First-principles data

We ran r2SCAN on Sc2RuHg (P4/mmm) and found that its calculated energy gap is 0.00 eV.

We ran r2SCAN+rVV10 on BiSeCl (Pnma) and found that its total (electronic + ionic) dielectric constant is 26.0.

When CaLaAgCd (P4mm) is calculated with r2SCAN, the V/N is 27.7 Å3/atom.

We ran r2SCAN+rVV10 on NaCuZrS3 (Cmcm) and found that its frequency of the softest optical mode at the Brillouin-zone center is 60 cm⁻¹, its highest Γ-point phonon frequency including LO–TO splitting is 344 cm⁻¹ and its mean polar phonon frequency is 109 cm⁻¹.